{"formula": "InGaSSe", "case": "sheet, two layers, parallel, Se over S", "xc": "r²SCAN", "remark": "doubtful", "EA [eV]": 4.8}
{"formula": "CdCl₂", "case": "2D sheet", "xc": "r²SCAN+D3(BJ)", "EA [eV]": 3.7}
{"formula": "SbBiSeTe₂", "case": "2D sheet, two monolayers stacked with a 180° twist, tellurium above selenium", "xc": "HSE", "remark": "doubtful", "EA [eV]": 4.2}
{"formula": "BiSbSe2Te", "case": "sheet, two layers, parallel, Se over Te", "xc": "PBE+D3(BJ)", "EA [eV]": 4.7}